the Ruddlesden-Popper form of Sr$_{3}$Hf$_{2}$O$_{7}$ ((001) film at 0% biaxial strain, space group Cmc21, the ideal Ruddlesden-Popper cell's axes a ≤ b) was studied in r2SCAN+rVV10 (remark: not checked against measurements), where its average polar displacement of Hf along a equals 0.010 Å, its average b-axis polar displacement of hafnium atoms equals 0.010 Å, its mean Hf polar displacement ⟨u$_{c}$⟩ equals 0.000 Å and its polarization estimated from nominal ionic charges equals 4.0 μC/cm2.
the reaction Pt(MeCp)(CH3)2* → Pt(CH3)2* + (MeCp)* on Pt(111) was studied in harmonic transition-state theory on rev-vdW-DF2 (remark: this method missed its lab check on barriers), where its decadic logarithm of the forward rate coefficient in s⁻¹ at 200 °C equals 10.3, its decadic logarithm of the forward rate coefficient in s⁻¹ at 300 °C equals 10.9, its decadic logarithm of the forward rate coefficient in s⁻¹ at 400 °C equals 11.3 and its log10 of the site-normalized backward rate constant in s⁻¹ at unit coverages, 300 °C equals 6.1.
A Ge atom (bonded to 4 I) of gaseous germanium tetraiodide (GeI4) (free gas-phase molecule) was studied in r2SCAN on r2SCAN+rVV10 geometries, where its Bader charge on Ge in the ground state equals 0.94 e and its Bader charge on core-ionised Ge, counting the hole's positive charge equals 0.62 e.
Sn on Zn's site in wurtzite ZnO [P63mc] (charge +2, no free-carrier scattering, 1e20 defects/cm³) was studied in PBEsol (partly with r2SCAN force constants) + T-matrix and Boltzmann transport (remark: the same calculation in r2SCAN missed its lab check on dopants that give free carriers; the defect's scattering is probably a little low; the change in the bonds probably reaches beyond the atoms calculated), where its mean defect scattering rate of 1.5 THz phonons equals 5.1 ns⁻¹, its mean defect scattering rate of 2 THz phonons equals 35 ns⁻¹, its mean defect scattering rate of 3 THz phonons equals 48 ns⁻¹ and its mean defect scattering rate of 4 THz phonons equals 35 ns⁻¹.
dissociative electron capture by gaseous GeH(GeH$_{3}$) to form the GeH⁻ anion and neutral GeH$_{3}$ was studied in PBE0-D3(BJ)//ωB97X-D3(BJ) (remark: not checked against measurements), where its thermodynamic threshold energy at 0 K equals 1.12 eV.
Within r2SCAN meta-GGA, an O atom (bonded to 3 In and 1 Ga; 3.91 Å from the defect) at an O vacancy (charge 0; the missing O was bonded to 2 In and 1 Zn; nearest metals In at 1.8 Å, Zn at 2.1 Å, In at 2.5 Å, Ga at 3.1 Å and Ga at 3.6 Å) in amorphous InGaZnO4 of low density (5.24 g/cm³) (remark: not checked against measurements; a learned potential made the glass; with the core hole its sign may differ) is found to have an O 1s XPS binding energy shift (initial-state approximation) referenced to the mean of all O sites in the defect-free film of 0.39 eV and an initial-state O 1s core-level binding energy shift relative to the same atom in the defect-free structure of 0.06 eV.
missing O atom near the interface of amorphous Al$_{2}$O$_{3}$ with amorphous InGaZn$_{4}$O$_{7}$ (at a depth of 6.7 Å in amorphous InGaZn$_{4}$O$_{7}$ from interface 2, with 1 Ga, 1 In and 1 Zn nearest neighbors) was studied in HSE06 hybrid DFT (remark: one site in one model; a metastable level; the glass itself may hold the carrier; not converged with the cell's size; a lower structure may be missing; this method missed its lab check), where its vertical transition level relative to the a-InGaZn$_{4}$O$_{7}$ valence band maximum, q = +2 → +1 equals 2.81 eV, its reorganization energy in the final charge state, q = +2 → +1 equals 0.72 eV, its vertical transition level relative to the a-InGaZn$_{4}$O$_{7}$ valence band maximum, q = +1 → +2 equals 1.00 eV, its reorganization energy in the final charge state, q = +1 → +2 equals 1.09 eV and its mass-weighted structural difference between the equilibrium geometries in charge states +2 and +1 equals 5.4 amu^½ Å.
The vacancy-C pair (V$_\text{Si}$–C$_\text{Si}$) in zinc-blende Si$_{0.5}$Ge$_{0.5}$ [F-43m] (ordered compound, not a random alloy, M$_{tot}$(q = 0) = 0 μB, M$_{tot}$(q = -1) = 1 μB) was studied in r2SCAN meta-GGA (remark: the same atoms are lower as another defect; the spin is unsure; other motions may carry the capture; the carrier changes its orbital on the way; such barriers missed their lab check, and real ones can be far lower), where its nonradiative hole capture barrier in the Marcus approximation, charge state -1 before capture equals 0.07 eV.
the formation of SiCl$_{2}$OCH(CH$_{3}$)$_{2}$* and an adsorbed chlorine atom from SiCl$_{3}$OCH(CH$_{3}$)$_{2}$* on silicon-terminated C49-type TiSi$_{2}$(021) (Miller indices for a < c < b) was studied in r2SCAN+rVV10//rev-vdW-DF2 (remark: the same calculation in rev-vdW-DF2 missed its lab check; the saddle is mainly another motion than the bond's breaking), where its activation energy from the adsorbed reactant equals 0.73 eV and its apparent activation energy relative to the gas-phase reactant equals 0.18 eV.
cyclo-C(CH$_{2}$CH$_{3}$)CH$_{2}$CH$_{2}$CHCH_ads at the Co(0001) surface was studied in r2SCAN+rVV10//rev-vdW-DF2 (remark: the same calculation in rev-vdW-DF2 missed its lab check), where its formation energy referenced to gas-phase CH$_{4}$ and H$_{2}$ equals 5.88 eV.
the Langmuir–Hinshelwood step AlI(a) + H(a) → Al(a) + HI(a) on the (321) face of Mo was studied in harmonic transition-state theory on RPBE//rev-vdW-DF2 (remark: no saddle, and the path may rise further), where its lg(k$_{f}$/s⁻¹) at 200 °C, site-normalised, unit coverages equals -9.6, its lg(k$_{f}$/s⁻¹) at 300 °C, site-normalised, unit coverages equals -5.5 and its lg(k$_{f}$/s⁻¹) at 400 °C, site-normalised, unit coverages equals -2.6.
Within ωB97M-V//ωB97X-D3(BJ), the dissociative (e,2e) reaction of gas-phase ZrBr$_{2}$ leading to neutral ZrBr and the Br⁺ ion (remark: not checked against measurements; a ground state's spin is unsure) is found to have a thermodynamic threshold energy at 0 K of 16.32 eV.
Within r2SCAN-D4//ωB97X-D3(BJ), the gas-phase dissociative electron attachment e⁻ + AlHMeCl → AlHMe⁻ + Cl (remark: not checked against measurements) is found to have a thermodynamic threshold energy at 0 K of 4.36 eV.
Within ωB97X-D3(BJ), gaseous SbF2 (name: antimony difluoride) is found to have a harmonic normal-mode frequency no. 1 of 3 counted from the lowest of 206 cm^-1, a harmonic normal-mode frequency no. 2 of 3 counted from the lowest of 625 cm^-1 and a harmonic normal-mode frequency no. 3 of 3 counted from the lowest of 646 cm^-1.
Within r2SCAN meta-GGA, interstitial B in Al3Sc [Pm-3m] is found to have an Ω$_{rel}$ (supercell size: 216 sites) of 12.8 Å³, a separation between the defect atom and its nearest Al neighbour of 2.07 Å and a QTAIM charge of the B defect atom of -3.50 e.
monoclinic (P21/c) Hf0.5Zr0.5O2 with Gd on 6.25% of the cation sites and Ta on 6.25% of the cation sites (stress-free, one quasi-random Hf14Zr14Gd2Ta2O64 cell) was studied in r2SCAN+rVV10, where its lattice parameter β of the monoclinic cell equals 99.1 deg and its unit-cell volume per cation site equals 34.88 Å³.
Within r2SCAN molecular dynamics, one impact of a neutral 15 eV Ar atom on monoclinic-phase HfO$_{2}$(-111) without adsorbates (incident along the normal, on a line that passes 0.80 Å from O 1.2 Å below the top and 1.59 Å from Hf 1.2 Å below the top, slab at 0 K) (remark: not checked against measurements; one trajectory, not a mean) is found to have an Ar reflection angle (from the surface normal) of 39 deg and an angle through which the reflected Ar projectile is deflected from its original direction of 141 deg.
The reaction O-[C3H9Si]* + Ru(EtCp)2 → O-Ru(EtCp)* + [C3H9Si]EtCp (Ru(EtCp)2 = bis(ethylcyclopentadienyl)ruthenium) at a full inhibitor layer of (dimethylamino)trimethylsilane (bound by SiMe3(NMe2) + H* → SiC3H9* + C2H7N; 0.7 per nm²) on methylated a-SiO$_{2}$ (SiOCH model) with 2.8 Si-CH$_{3}$ and 1.4 OH per nm² (in-plane cell area 1.45 nm²) was studied in rev-vdW-DF2//r2SCAN+rVV10 (remark: not checked against measurements; one patch of a glass that a learned potential made; the slab may have a lower form), where its reaction energy from the separated reactants to the adsorbed products equals 2.37 eV and its net reaction energy with reactants and products at infinite separation equals 3.40 eV.
The removal of one surface atom as Al(g) on initially bare Al(100), after adsorbing 12.6 F per nm² (1.27 nm² cell) was studied in r2SCAN+rVV10 (remark: not checked against measurements; a rebuilt layer, which a real surface needn't reach; an upper bound), where its ΔE$_{rem}$ (minimum over sites found, any ligands supplied by the surface) equals 4.29 eV.
a layer of atomic N on the Rh(111) surface (θ_N = 5.3 atoms/nm²) was studied in rev-vdW-DF2 (remark: this method missed its lab check on pure metals), where its mean adsorption energy per N atom (N taken from gaseous NH3 minus 3/2 H2, negative if exothermic) equals 0.45 eV.
Within r2SCAN+rVV10, the reaction Ga(C2H5)3(g) → Ga(C2H5)2* + C2H5* (dissociative adsorption; Ga(C2H5)2 goes to the N rest atom and C2H5 to the Al adatom) at an adatom and the nearest rest atom (bare Al and bare N) on clean AlN(000-1)-(2×2) with Al adatoms (in-plane supercell area 1.00 nm²) (remark: this method missed its lab check on barriers) is found to have a transition-state energy relative to the adsorbed state of 0.06 eV, an apparent activation energy (TS relative to the separated reactants) of -2.96 eV and a reverse barrier of 0.97 eV.
single Mo atom on freestanding pristine monolayer 1H-WSe$_{2}$ was studied in rev-vdW-DF2 on r2SCAN+rVV10 geometries (remark: not checked against measurements; a trap on the path costs more to leave; assumes that the spin changes freely), where its barrier to cross the sheet from its landing position equals 0.29 eV.
Within vdW-DF2, benzotriazole adsorbed on Ru(0001), with a full layer of H in fcc hollows (non-dissociative adsorption, θ = 0.99 nm⁻²) (remark: not checked against measurements) is found to have an E$_{ads}$ (negative for stable adsorption) of -0.60 eV.
Within rev-vdW-DF2//r2SCAN+rVV10, the reaction PH3(g) → PH2* + H* (dissociative adsorption; PH2 goes to the Ge atom and H to the Sn atom) at neighbouring atoms of two dimers in one row (bare Ge and bare Sn) on clean Ge(001)-2×1 (2.56 nm² cell) (remark: r2SCAN+rVV10 missed its lab check on barriers) is found to have a transition-state energy relative to the adsorbed state of 0.84 eV, an apparent activation energy (TS relative to the separated reactants) of 0.03 eV and a reverse barrier of 0.66 eV.